Computed values

formula, system, functional, remark, min E_seg vs. substitutional solute in bulk Nb (E_seg < 0: segregation favored) [eV]
Co segregant at the Σ3 (111)[1-10] STGB in bcc Nb, solute concentration at the boundary of 1 atom/0.76 nm², DFT-PBEsol, the same calculation in r2SCAN missed its lab check; a lower structure of the clean boundary exists, -1.08